Calculated properties

rhombohedral Bi2Se3, As_Se (3-fold site), 8.33% As by PBE+D3 -> theoretical gap between the highest occupied and lowest unoccupied levels 0.000 eV
ordered In0.5Ga0.5Se0.75Te0.25 in P3m1, P_Se (site 3 of 3), 8.33% P by PBE+D3(BJ) -> theoretical gap between the highest occupied and lowest unoccupied levels 0.000 eV
Ga2AlNAs2 in Pm, Zn_Al (next to 4 As), 1 in 4 by DFT-PBE -> theoretical gap between the highest occupied and lowest unoccupied levels 0.000 eV
IrCo3Si4 in R3 by DFT-PBEsol -> theoretical gap between the highest occupied and lowest unoccupied levels 0.000 eV
Ce2ZrS6 in P-3m1 by DFT-PBEsol -> theoretical gap between the highest occupied and lowest unoccupied levels 0.133 eV
ordered MgSn0.5Ge0.5O3 in R3, Bi_Ge, 1 in 4 by mBJ -> theoretical gap between the highest occupied and lowest unoccupied levels 0.909 eV
HfSn2S5Se in P3m1, neutral Sn interstitial, 36-atom cell by vdW-DF-cx -> theoretical gap between the highest occupied and lowest unoccupied levels 0.000 eV
NiTe2 in Pa-3, Co_Ni, 1 in 8 by mBJ -> theoretical gap between the highest occupied and lowest unoccupied levels 0.000 eV
ordered MoS0.25Te1.75 in P3m1, neutral V_Mo (site 4 of 4), 36-atom cell by DFT-r2SCAN -> theoretical gap between the highest occupied and lowest unoccupied levels 0.000 eV
In4GaAlN6 in P3m1, neutral Li_i, 36-atom cell by DFT-PBEsol -> theoretical gap between the highest occupied and lowest unoccupied levels 0.000 eV
SnPtS2Se2 in Pm, neutral Pt_i, 24-atom cell by DFT (LDA) -> theoretical gap between the highest occupied and lowest unoccupied levels 0.000 eV
ordered Sn0.0625Ge0.0625Si0.875 in Cm, neutral V_Si (site 10 of 10), 32-atom cell by DFT (LDA) -> theoretical gap between the highest occupied and lowest unoccupied levels 0.000 eV